DFT results

crystal	symmetry	method	result
TiMoCAs	P63mc, No. 186	GGA-PBEsol	lowest zone-centre optic mode frequency (negative when imaginary) 108.3 1/cm; phonon-limited basal-plane resistivity at 300 K 34.15 μΩ-cm; ρph(300 K) along c 29.30 μΩ-cm; electron-phonon coupling constant λ 0.626; 300 K electron mean free path 3.790 nm
Ba2STe	R3m	GGA-PBEsol	volume 36 Å³ per atom